Computed values

Task: estimate the r2SCAN shifted to the HSE06 gap result for Bi3 In4 S10 [P-1, no. 2].
Answer: calculated absorption threshold measured from the band-gap energy 0.40 eV, absorption threshold for vertical transitions at α = 10 μm⁻¹ 2.54 eV, absorption coefficient at 589 nm from direct transitions 5.7 per μm and η_max of an ideal 0.5 μm thick solar cell (direct transitions only) 17.7 %

Q: What does r²SCAN give for Hf2Nb4Al3C3 [C2/c]?
A: The cell volume per atom is 15.1 Å^3/atom.

Q: What does r2SCAN+rVV10 give for Cs1 Nb1 S2 Se1 [P-1, no. 2]?
A: The net spin moment is 0.00 Bohr magnetons per atom.

Q: What does r2SCAN shifted to the HSE06 gap give for RbLi2F3 [I4/mmm]?
A: The static refractive index n(0) is 1.43, the electronic contribution to the dielectric constant is 2.06, the refractive index at a wavelength of 589 nm is 1.44, the birefringence in the long-wavelength limit is 0.006, the 589 nm birefringence is 0.007 and the ν_d is 110.

Q: What does r²SCAN give for V2MoIr [P4/mmm]?
A: The cell volume per atom is 14.0 Å^3/atom.

Task: estimate the r²SCAN result for Ca4 S3 Se1 [P2/c, no. 13].
Answer: density-of-states mass of conduction electrons 1.1 m₀, effective DOS N_c (T = 300 K) 2.7e+19 cm⁻³, energy separation to the next conduction band 0.00 eV, hole effective mass m_h* 0.88 m₀, m_dh* 1.2 m₀ and hole effective density of states (Nv) at 300 K 3.2e+19 cm⁻³

Task: estimate the r²SCAN result for MnNi14Ir [Amm2].
Answer: density of states at the Fermi energy 1.07 per eV per atom

Task: estimate the r²SCAN result for La3Mg7Al4 [C2/m].
Answer: shear modulus 30.5 GPa, Young's modulus 75.6 GPa, Poisson coefficient 0.24, theoretical density 3.31 g/cc, K 47.3 GPa and universal anisotropic index 2.2

Task: estimate the r2SCAN with spin–orbit coupling result for Sr4OCl6 [P63mc].
Answer: spin-splitting energy ΔE (VB) 0.00 meV and spin splitting Δ_CB 0.00 meV

Task: estimate the r²SCAN result for Ga1 Nb1 Y1 [P4/nmm, no. 129].
Answer: plasma frequency 3.71 eV, rms electron group velocity at E_F 5.39 ×10⁵ m/s, ρ·λ 20.9 ×10⁻¹⁶ Ω m², lowest Drude plasma frequency 1.51 eV, largest principal value of ω_p 4.41 eV and ρλ along the most favorable axis 15.3 ×10⁻¹⁶ Ω m²

Q: What does r2SCAN+U+rVV10 shifted to the HSE06 gap give for VO(HPO4)·4H2O [P-1]?
A: The absorption threshold for vertical transitions at α = 1 μm⁻¹ is 4.23 eV, the calculated absorption threshold measured from the band-gap energy is 0.18 eV, the absorption threshold for vertical transitions at α = 10 μm⁻¹ is 6.61 eV, the absorption coefficient at 589 nm from direct transitions is 0.00 per μm and the η_max of an ideal 0.5 μm thick solar cell (direct transitions only) is 0.0 %.

Q: What does r2SCAN+rVV10 give for S3 Se1 Sn2 [R-3m, no. 166]?
A: The first-order pressure coefficient of the electronic gap is -177 meV/GPa, the calculated derivative of the band gap with respect to ln V is 4.26 eV, the calculated dE_g^dir/d ln V is 4.64 eV and the K is 24.1 GPa.

Q: What does r²SCAN give for Ca2Ni3AlSi4 [P-4m2]?
A: The volume-normalized absorption cross section of a small nanosphere in water (400–700 nm) is 21 μm²/μm³ and the volume-normalized absorption cross section of a small nanosphere in water (700–1350 nm) is 7.3 μm²/μm³.

Task: estimate the r²SCAN result for Ba1 F6 Ga1 K1 [P312, no. 149].
Answer: ⟨q_Bader⟩(K) 0.89 e, ⟨q_Bader⟩(Ba) 1.76 e, ⟨q_Bader⟩(Ga) 2.19 e and ⟨q_Bader⟩(F) -0.81 e

Task: estimate the r²SCAN result for Sc3 Ti2 Zn3 [Immm, no. 71].
Answer: ⟨q_Bader⟩(Sc) 1.40 e, ⟨q_Bader⟩(Ti) 0.12 e and ⟨q_Bader⟩(Zn) -1.48 e

Q: What does r²SCAN give for V8Zn2C3N3 [P-3m1]?
A: The closest V–N contact distance is 1.97 Å, the closest V–C contact distance is 1.98 Å and the closest V–Zn contact distance is 2.74 Å.

Q: What does r²SCAN give for Mg2NiRh [Fm-3m]?
A: The elastic modulus c11 is 167 GPa, the elastic modulus c12 is 88.3 GPa and the elastic modulus c44 is 80.8 GPa.

Q: What does r²SCAN give for Hf5Rh4Pd [P4/mmm]?
A: The optical dielectric constant (real part, 633 nm) is -7.8 and the imaginary relative permittivity (2nk) at 633 nm is 7.8.

Task: estimate the r2SCAN shifted to the HSE06 gap result for F10 Hg1 Pb4 [R-3m, no. 166].
Answer: absorption threshold for vertical transitions at α = 1 μm⁻¹ 4.06 eV, calculated absorption threshold measured from the band-gap energy 0.31 eV, absorption threshold for vertical transitions at α = 10 μm⁻¹ 5.10 eV, absorption coefficient at 589 nm from direct transitions 0.00 per μm and η_max of an ideal 0.5 μm thick solar cell (direct transitions only) 0.0 %

Q: What does HSE give for Ag4 S5 Se1 Te2 [Amm2, no. 38]?
A: The calculated band-gap energy is 0.00 eV.

Task: estimate the r2SCAN+rVV10 result for Hg1 Na4 Se3 [Cc, no. 9].
Answer: energy above the convex hull 52 meV atom⁻¹, cohesive energy E_c 2.64 eV/atom, theoretical density 3.94 g/cc and formation energy E_f calculated with spin–orbit coupling (SOC) -0.974 eV/atom

Task: estimate the r²SCAN result for Ni1 Ti2 [Fd-3m, no. 227].
Answer: optical dielectric constant (real part, 633 nm) 9.0 and imaginary relative permittivity (2nk) at 633 nm 24

Q: What does r²SCAN give for Cu1 In1 Se3 Zr1 [Cmcm, no. 63]?
A: The closest Cu–Se contact distance is 2.40 Å, the closest Zr–Se contact distance is 2.72 Å and the closest In–Se contact distance is 3.23 Å.

Q: What does r²SCAN give for Ni1 P1 Sc1 [Pnma, no. 62]?
A: The optical dielectric constant (real part, 633 nm) is 10 and the imaginary relative permittivity (2nk) at 633 nm is 22.